Simulation summary

CuRbTe (space group P63/mmc) by r²SCAN+rVV10 => crystallographic density Dx 5.07 g/cm^3, E_compound − E_competing phases 11 meV/atom, atomization energy per atom 3.17 eV atom⁻¹
VRbB2O6 (space group Pmn21) by r²SCAN => crystallographic density Dx 3.17 g/cm^3, atomization energy per atom 6.02 eV atom⁻¹
TiAu4Te4 (space group P-43m) by r²SCAN+rVV10 => crystallographic density Dx 9.07 g/cm^3, E_compound − E_competing phases 131 meV/atom, atomization energy per atom 3.53 eV atom⁻¹
Sn4Sr3Se7 (space group Cm) by r²SCAN+rVV10 => crystallographic density Dx 5.28 g/cm^3, atomization energy per atom 4.02 eV atom⁻¹
ZnNaP (space group P4/nmm) by r²SCAN+rVV10 => crystallographic density Dx 3.62 g/cm^3, E_compound − E_competing phases 12 meV/atom, atomization energy per atom 2.65 eV atom⁻¹
Cu9K2S6 (space group Amm2) by r²SCAN => crystallographic density Dx 4.71 g/cm^3, E_compound − E_competing phases 48 meV/atom, atomization energy per atom 3.66 eV atom⁻¹, total density of states (TDOS) at EF 0.24 per eV per atom
NbO2Br (space group P21/m) by r²SCAN+rVV10 => crystallographic density Dx 4.91 g/cm^3, E_compound − E_competing phases -11 meV/atom, atomization energy per atom 5.86 eV atom⁻¹
Li2RuGe (space group F-43m) by PBEsol => crystallographic density Dx 6.16 g/cm^3, total density of states (TDOS) at EF 0.39 per eV per atom
RhLaSi2 (space group Cmcm) by r²SCAN+rVV10 => crystallographic density Dx 6.45 g/cm^3, E_compound − E_competing phases 6 meV/atom, atomization energy per atom 5.92 eV atom⁻¹, total density of states (TDOS) at EF 0.47 per eV per atom
IrZr2 (space group I4/mcm) by PBE => crystallographic density Dx 10.16 g/cm^3, E_compound − E_competing phases 4 meV/atom, atomization energy per atom 7.25 eV atom⁻¹, total density of states (TDOS) at EF 1.23 per eV per atom
NbGaO4 (space group C2/m) by r²SCAN+D4 => crystallographic density Dx 5.07 g/cm^3, E_compound − E_competing phases 13 meV/atom
AlYSi (space group Cmcm) by r²SCAN => crystallographic density Dx 4.07 g/cm^3, E_compound − E_competing phases -10 meV/atom, atomization energy per atom 4.79 eV atom⁻¹, total density of states (TDOS) at EF 0.28 per eV per atom
Li5NBr2 (space group Immm) by r²SCAN => crystallographic density Dx 2.52 g/cm^3, E_compound − E_competing phases -13 meV/atom, atomization energy per atom 3.04 eV atom⁻¹
GaZrSi2 (space group Cmcm) by r²SCAN => crystallographic density Dx 5.00 g/cm^3, E_compound − E_competing phases 93 meV/atom, atomization energy per atom 4.88 eV atom⁻¹, total density of states (TDOS) at EF 0.34 per eV per atom
CsPdPtS3 (space group C2/m) by r²SCAN+rVV10 => crystallographic density Dx 5.87 g/cm^3, E_compound − E_competing phases -9 meV/atom, atomization energy per atom 4.23 eV atom⁻¹
SrI2O6 (space group Aea2) by r²SCAN+rVV10 => crystallographic density Dx 5.26 g/cm^3, atomization energy per atom 3.63 eV atom⁻¹ [experiment: SrI2O6 (P-1): density = 5.045 g/cm³ (288 K)]